Q: What does r2SCAN+U give for SrCaCrF7 (#62)?
A: The mean Bader basin volume V_Bader of Sr is 16.8 Å3, the mean Bader basin volume V_Bader of Ca is 11.7 Å3, the mean Bader basin volume V_Bader of Cr is 7.4 Å3 and the mean Bader basin volume V_Bader of F is 15.2 Å3.

Task: estimate the r2SCAN+rVV10 result for 2H-VTe2.
Answer: mean Bader basin volume V_Bader of V 11.7 Å3 and mean Bader basin volume V_Bader of Te 32.6 Å3

Task: estimate the r2SCAN+rVV10 result for C14H13BN6ORuS (#2).
Answer: mean Bader basin volume V_Bader of Ru 12.9 Å3, mean Bader basin volume V_Bader of B 1.9 Å3, mean Bader basin volume V_Bader of C 11.5 Å3, mean Bader basin volume V_Bader of O 20.5 Å3, mean Bader basin volume V_Bader of N 11.1 Å3 and mean Bader basin volume V_Bader of H 7.1 Å3

Task: estimate the r2SCAN+rVV10 result for CH3CsN2O (#19).
Answer: mean Bader basin volume V_Bader of Cs 36.1 Å3, mean Bader basin volume V_Bader of C 4.3 Å3, mean Bader basin volume V_Bader of O 17.0 Å3, mean Bader basin volume V_Bader of N 16.8 Å3 and mean Bader basin volume V_Bader of H 2.9 Å3